Relaxed structures from a DFT study of RuOF4 adsorbed on Ru(0001) precovered with 9.8 O per nm²

They can include metastable forms and reference structures, such as a clean host or a free molecule. Learned potentials proposed many of the starting structures, and made any amorphous part.

A slab (F4O11Ru65), relaxed in rev-vdW-DF2 with the first 32 atoms held:
80
Lattice="10.8425 0 0 -5.4212 9.3898 0 0 0 25" pbc="T T F"
Ru 0 1.565 6
Ru 2.711 1.565 6
Ru 5.421 1.565 6
Ru 8.132 1.565 6
Ru -1.355 3.912 6
Ru 1.355 3.912 6
Ru 4.066 3.912 6
Ru 6.777 3.912 6
Ru -2.711 6.26 6
Ru 0 6.26 6
Ru 2.711 6.26 6
Ru 5.421 6.26 6
Ru -4.066 8.607 6
Ru -1.355 8.607 6
Ru 1.355 8.607 6
Ru 4.066 8.607 6
Ru 1.355 0.783 8.138
Ru 4.066 0.783 8.138
Ru 6.777 0.783 8.138
Ru 9.487 0.783 8.138
Ru 0 3.13 8.138
Ru 2.711 3.13 8.138
Ru 5.421 3.13 8.138
Ru 8.132 3.13 8.138
Ru -1.355 5.477 8.138
Ru 1.355 5.477 8.138
Ru 4.066 5.477 8.138
Ru 6.777 5.477 8.138
Ru -2.711 7.825 8.138
Ru 0 7.825 8.138
Ru 2.711 7.825 8.138
Ru 5.421 7.825 8.138
Ru 4.059 3.876 10.227
Ru -0.007 1.567 10.253
Ru 2.713 1.583 10.264
Ru 5.42 1.564 10.26
Ru 8.119 1.556 10.25
Ru -1.353 3.923 10.274
Ru 1.366 3.901 10.258
Ru 6.777 3.931 10.309
Ru -2.73 6.261 10.275
Ru -0.015 6.271 10.268
Ru 2.671 6.293 10.267
Ru 5.433 6.272 10.252
Ru -4.091 8.607 10.295
Ru -1.354 8.624 10.254
Ru 1.356 8.623 10.28
Ru 4.061 8.602 10.308
Ru 4.031 5.479 12.235
Ru 1.339 0.748 12.406
Ru 9.528 0.755 12.414
Ru 8.13 3.133 12.404
Ru 5.438 3.183 12.397
Ru 1.376 5.476 12.396
Ru 5.42 7.846 12.441
Ru -2.708 7.921 12.375
Ru 4.062 0.802 12.471
Ru 6.79 0.836 12.452
Ru 0.011 3.129 12.527
Ru 2.717 3.184 12.502
Ru 6.75 5.427 12.505
Ru -1.359 5.475 12.456
Ru -0.002 7.826 12.457
Ru 2.793 7.767 12.463
O 8.177 1.562 13.641
O 0.059 6.26 13.648
O -2.751 6.39 13.57
O 1.427 8.608 13.588
O 0.015 1.434 13.696
O 2.672 1.548 13.661
O 5.444 1.658 13.663
O -1.436 3.914 13.68
O 1.395 3.988 13.71
O -1.385 8.627 13.686
O 4.22 4.199 13.767
Ru 4.959 6.037 14.438
F 3.321 7.219 14.448
F 6.539 4.836 14.579
F 5.804 7.853 14.555
F 4.537 5.728 16.238

A slab (F4O11Ru65), relaxed in rev-vdW-DF2 with the first 32 atoms held:
80
Lattice="10.8425 0 0 -5.4212 9.3898 0 0 0 25" pbc="T T F"
Ru 0 1.565 6
Ru 2.711 1.565 6
Ru 5.421 1.565 6
Ru 8.132 1.565 6
Ru -1.355 3.912 6
Ru 1.355 3.912 6
Ru 4.066 3.912 6
Ru 6.777 3.912 6
Ru -2.711 6.26 6
Ru 0 6.26 6
Ru 2.711 6.26 6
Ru 5.421 6.26 6
Ru -4.066 8.607 6
Ru -1.355 8.607 6
Ru 1.355 8.607 6
Ru 4.066 8.607 6
Ru 1.355 0.783 8.138
Ru 4.066 0.783 8.138
Ru 6.777 0.783 8.138
Ru 9.487 0.783 8.138
Ru 0 3.13 8.138
Ru 2.711 3.13 8.138
Ru 5.421 3.13 8.138
Ru 8.132 3.13 8.138
Ru -1.355 5.477 8.138
Ru 1.355 5.477 8.138
Ru 4.066 5.477 8.138
Ru 6.777 5.477 8.138
Ru -2.711 7.825 8.138
Ru 0 7.825 8.138
Ru 2.711 7.825 8.138
Ru 5.421 7.825 8.138
Ru 8.13 1.532 10.243
Ru 1.361 3.925 10.249
Ru 6.774 3.937 10.236
Ru -1.346 8.602 10.25
Ru -0.013 1.563 10.266
Ru 2.703 1.572 10.254
Ru 5.418 1.569 10.283
Ru -1.338 3.946 10.267
Ru 4.064 3.918 10.3
Ru -2.704 6.26 10.305
Ru -0.006 6.266 10.29
Ru 2.707 6.261 10.263
Ru 5.425 6.261 10.254
Ru -4.08 8.609 10.279
Ru 1.342 8.607 10.259
Ru 4.063 8.625 10.292
Ru 8.114 3.174 12.255
Ru 4.078 0.809 12.395
Ru 6.727 0.805 12.394
Ru -0.02 3.117 12.407
Ru 2.753 3.14 12.409
Ru 5.394 3.1 12.398
Ru 4.048 5.444 12.401
Ru 6.803 5.431 12.389
Ru 1.375 5.457 12.449
Ru -2.728 7.814 12.425
Ru 1.338 0.783 12.531
Ru 9.475 0.834 12.506
Ru -1.456 5.404 12.491
Ru 2.702 7.833 12.496
Ru 5.431 7.819 12.478
Ru -0.016 7.864 12.45
O 1.356 3.887 13.632
O -0.062 6.239 13.59
O 5.454 6.166 13.607
O -1.378 8.626 13.645
O -0.05 1.646 13.722
O 2.815 1.623 13.661
O 7.923 1.829 13.71
O 2.737 6.205 13.687
O -4.033 8.535 13.709
O 4.06 8.628 13.687
O 1.315 8.686 13.677
F 5.466 2.743 14.495
Ru 7.253 3.637 14.541
F -1.897 4.762 14.498
F 6.466 5.012 15.526
F 7.95 2.984 16.158

A slab (F4O11Ru65, net moment 1.8 μB), relaxed in rev-vdW-DF2 with the first 32 atoms held:
80
Lattice="10.8425 0 0 -5.4212 9.3898 0 0 0 25" pbc="T T F"
Ru 0 1.565 6
Ru 2.711 1.565 6
Ru 5.421 1.565 6
Ru 8.132 1.565 6
Ru -1.355 3.912 6
Ru 1.355 3.912 6
Ru 4.066 3.912 6
Ru 6.777 3.912 6
Ru -2.711 6.26 6
Ru 0 6.26 6
Ru 2.711 6.26 6
Ru 5.421 6.26 6
Ru -4.066 8.607 6
Ru -1.355 8.607 6
Ru 1.355 8.607 6
Ru 4.066 8.607 6
Ru 1.355 0.783 8.138
Ru 4.066 0.783 8.138
Ru 6.777 0.783 8.138
Ru 9.487 0.783 8.138
Ru 0 3.13 8.138
Ru 2.711 3.13 8.138
Ru 5.421 3.13 8.138
Ru 8.132 3.13 8.138
Ru -1.355 5.477 8.138
Ru 1.355 5.477 8.138
Ru 4.066 5.477 8.138
Ru 6.777 5.477 8.138
Ru -2.711 7.825 8.138
Ru 0 7.825 8.138
Ru 2.711 7.825 8.138
Ru 5.421 7.825 8.138
Ru 8.132 1.573 10.248
Ru 4.057 3.905 10.25
Ru 0.014 1.56 10.251
Ru 2.697 1.557 10.267
Ru 5.416 1.574 10.272
Ru -1.361 3.918 10.26
Ru 1.353 3.92 10.297
Ru 6.77 3.904 10.282
Ru -2.705 6.276 10.258
Ru -0.005 6.256 10.273
Ru 2.713 6.257 10.259
Ru 5.411 6.266 10.29
Ru -4.076 8.614 10.284
Ru -1.359 8.604 10.266
Ru 1.345 8.616 10.261
Ru 4.073 8.604 10.279
Ru 0.019 7.811 12.343
Ru 2.674 7.853 12.304
Ru 6.792 0.756 12.388
Ru 9.465 0.771 12.397
Ru 2.659 3.122 12.392
Ru 0.029 3.167 12.417
Ru -1.296 5.471 12.413
Ru 1.366 5.511 12.362
Ru 6.781 5.468 12.402
Ru 4.052 5.552 12.392
Ru 1.33 0.785 12.469
Ru 4.08 0.77 12.48
Ru 8.131 3.131 12.524
Ru 5.42 3.155 12.479
Ru -2.715 7.805 12.468
Ru 5.309 7.767 12.462
O -0.034 1.579 13.644
O 3.952 3.98 13.598
O -2.687 6.229 13.633
O -4.164 8.553 13.644
O 8.132 1.442 13.672
O 5.467 1.519 13.656
O 2.679 1.602 13.681
O -1.228 3.973 13.689
O 6.735 3.983 13.702
O -1.245 8.522 13.661
O 4.55 6.534 14.089
F 2.502 8.132 14.427
F 1.801 5.603 14.465
Ru 3.271 6.629 15.455
F 3.644 5.164 16.519
F 4.269 7.799 16.504

A slab (F4O11Ru65), relaxed in rev-vdW-DF2 with the first 32 atoms held:
80
Lattice="10.8425 0 0 -5.4212 9.3898 0 0 0 25" pbc="T T F"
Ru 0 1.565 6
Ru 2.711 1.565 6
Ru 5.421 1.565 6
Ru 8.132 1.565 6
Ru -1.355 3.912 6
Ru 1.355 3.912 6
Ru 4.066 3.912 6
Ru 6.777 3.912 6
Ru -2.711 6.26 6
Ru 0 6.26 6
Ru 2.711 6.26 6
Ru 5.421 6.26 6
Ru -4.066 8.607 6
Ru -1.355 8.607 6
Ru 1.355 8.607 6
Ru 4.066 8.607 6
Ru 1.355 0.783 8.138
Ru 4.066 0.783 8.138
Ru 6.777 0.783 8.138
Ru 9.487 0.783 8.138
Ru 0 3.13 8.138
Ru 2.711 3.13 8.138
Ru 5.421 3.13 8.138
Ru 8.132 3.13 8.138
Ru -1.355 5.477 8.138
Ru 1.355 5.477 8.138
Ru 4.066 5.477 8.138
Ru 6.777 5.477 8.138
Ru -2.711 7.825 8.138
Ru 0 7.825 8.138
Ru 2.711 7.825 8.138
Ru 5.421 7.825 8.138
Ru 2.709 1.568 10.234
Ru -1.364 3.923 10.248
Ru -4.077 8.603 10.248
Ru -1.348 8.6 10.243
Ru -0.007 1.577 10.267
Ru 5.418 1.551 10.276
Ru 8.124 1.587 10.302
Ru 1.345 3.916 10.27
Ru 4.039 3.937 10.295
Ru 6.767 3.908 10.278
Ru -2.725 6.258 10.284
Ru 0.002 6.28 10.257
Ru 2.708 6.271 10.277
Ru 5.407 6.253 10.312
Ru 1.346 8.611 10.272
Ru 4.049 8.594 10.258
Ru 5.308 3.075 12.35
Ru 4.049 0.794 12.378
Ru 9.502 0.79 12.391
Ru 2.721 3.116 12.385
Ru -1.349 5.539 12.375
Ru 6.788 5.518 12.396
Ru -2.729 7.784 12.397
Ru 5.462 7.796 12.405
Ru 1.346 0.775 12.511
Ru 6.796 0.912 12.463
Ru -0.023 3.115 12.467
Ru 8.092 3.115 12.456
Ru 4.149 5.447 12.496
Ru 1.36 5.471 12.457
Ru -0.008 7.86 12.464
Ru 2.722 7.867 12.45
O 1.411 3.898 13.646
O -1.407 3.997 13.611
O 2.759 6.257 13.606
O -1.385 8.627 13.635
O 4.106 8.607 13.627
O 1.357 8.726 13.646
O -0.081 1.563 13.698
O 2.772 1.6 13.659
O -0.032 6.283 13.67
O -4.048 8.469 13.687
O 7.518 2.226 14.108
F 4.997 2.465 14.412
Ru 6.414 3.818 14.427
F 7.461 5.523 14.445
F 4.867 5.223 14.477
F 6.282 3.809 16.299

A slab (F4O11Ru65), relaxed in rev-vdW-DF2 with the first 32 atoms held:
80
Lattice="10.8425 0 0 -5.4212 9.3898 0 0 0 25" pbc="T T F"
Ru 0 1.565 6
Ru 2.711 1.565 6
Ru 5.421 1.565 6
Ru 8.132 1.565 6
Ru -1.355 3.912 6
Ru 1.355 3.912 6
Ru 4.066 3.912 6
Ru 6.777 3.912 6
Ru -2.711 6.26 6
Ru 0 6.26 6
Ru 2.711 6.26 6
Ru 5.421 6.26 6
Ru -4.066 8.607 6
Ru -1.355 8.607 6
Ru 1.355 8.607 6
Ru 4.066 8.607 6
Ru 1.355 0.783 8.138
Ru 4.066 0.783 8.138
Ru 6.777 0.783 8.138
Ru 9.487 0.783 8.138
Ru 0 3.13 8.138
Ru 2.711 3.13 8.138
Ru 5.421 3.13 8.138
Ru 8.132 3.13 8.138
Ru -1.355 5.477 8.138
Ru 1.355 5.477 8.138
Ru 4.066 5.477 8.138
Ru 6.777 5.477 8.138
Ru -2.711 7.825 8.138
Ru 0 7.825 8.138
Ru 2.711 7.825 8.138
Ru 5.421 7.825 8.138
Ru 2.734 1.568 10.245
Ru 8.128 1.572 10.25
Ru 5.425 6.234 10.249
Ru -0.002 1.559 10.274
Ru 5.419 1.551 10.259
Ru -1.381 3.923 10.301
Ru 1.359 3.919 10.26
Ru 4.051 3.907 10.336
Ru 6.786 3.925 10.268
Ru 2.705 6.248 10.279
Ru -2.729 6.253 10.258
Ru 0.015 6.253 10.258
Ru -4.078 8.614 10.261
Ru -1.357 8.636 10.281
Ru 1.368 8.612 10.298
Ru 4.053 8.602 10.291
Ru -2.695 7.851 12.346
Ru 1.283 0.712 12.414
Ru 4.071 0.732 12.418
Ru 6.751 0.745 12.411
Ru 9.586 0.751 12.403
Ru 2.691 3.126 12.429
Ru -0.034 3.152 12.355
Ru 8.175 3.158 12.428
Ru 1.347 5.446 12.449
Ru -1.369 5.492 12.405
Ru 4.089 5.461 12.408
Ru -0.014 7.884 12.354
Ru 5.421 7.932 12.426
Ru 5.405 3.146 12.451
Ru 6.776 5.482 12.466
Ru 2.677 7.878 12.481
O 2.68 1.505 13.616
O 8.207 1.547 13.58
O 2.747 6.235 13.601
O 5.399 6.329 13.63
O -2.684 6.368 13.636
O -0.023 6.361 13.601
O 5.398 1.526 13.666
O 1.26 3.832 13.667
O 6.793 3.896 13.68
O 0.006 0.007 13.821
F 2.513 8.57 14.538
O 4.252 7.167 16.105
F 1.248 7.014 16.223
Ru 2.833 7.938 16.422
F 8.335 0.35 16.803
F 2.627 7.677 18.26

A slab (O10Ru64), relaxed in rev-vdW-DF2 with the first 32 atoms held:
74
Lattice="10.8425 0 0 -5.4212 9.3898 0 0 0 25" pbc="T T F"
Ru 0 1.565 6
Ru 2.711 1.565 6
Ru 5.421 1.565 6
Ru 8.132 1.565 6
Ru -1.355 3.912 6
Ru 1.355 3.912 6
Ru 4.066 3.912 6
Ru 6.777 3.912 6
Ru -2.711 6.26 6
Ru 0 6.26 6
Ru 2.711 6.26 6
Ru 5.421 6.26 6
Ru -4.066 8.607 6
Ru -1.355 8.607 6
Ru 1.355 8.607 6
Ru 4.066 8.607 6
Ru 1.355 0.783 8.138
Ru 4.066 0.783 8.138
Ru 6.777 0.783 8.138
Ru 9.487 0.783 8.138
Ru 0 3.13 8.138
Ru 2.711 3.13 8.138
Ru 5.421 3.13 8.138
Ru 8.132 3.13 8.138
Ru -1.355 5.477 8.138
Ru 1.355 5.477 8.138
Ru 4.066 5.477 8.138
Ru 6.777 5.477 8.138
Ru -2.711 7.825 8.138
Ru 0 7.825 8.138
Ru 2.711 7.825 8.138
Ru 5.421 7.825 8.138
Ru 0.004 1.563 10.258
Ru 2.7 1.567 10.262
Ru 5.419 1.566 10.264
Ru 8.128 1.569 10.268
Ru -1.365 3.914 10.264
Ru 1.357 3.927 10.254
Ru 4.06 3.915 10.287
Ru 6.783 3.914 10.257
Ru -2.718 6.254 10.285
Ru 0.006 6.264 10.269
Ru 2.697 6.264 10.275
Ru 5.419 6.261 10.254
Ru -4.082 8.615 10.281
Ru -1.342 8.607 10.251
Ru 1.35 8.602 10.26
Ru 4.065 8.599 10.281
Ru 5.453 3.099 12.313
Ru 8.104 3.151 12.325
Ru 4.09 0.83 12.41
Ru 6.773 0.848 12.367
Ru 9.455 0.828 12.422
Ru -0.049 3.128 12.413
Ru 2.762 3.139 12.423
Ru -1.439 5.433 12.378
Ru 4.055 5.426 12.414
Ru 6.844 5.404 12.38
Ru -2.72 7.814 12.411
Ru 1.349 0.783 12.528
Ru 1.355 5.46 12.469
Ru -0.022 7.844 12.46
Ru 2.708 7.848 12.485
Ru 5.449 7.803 12.482
O 1.346 3.88 13.64
O 5.509 6.082 13.627
O -0.136 6.183 13.633
O -1.37 8.635 13.639
O -0.118 1.638 13.694
O 2.82 1.637 13.683
O 2.739 6.221 13.687
O -4.026 8.533 13.704
O 4.053 8.663 13.664
O 1.341 8.758 13.657
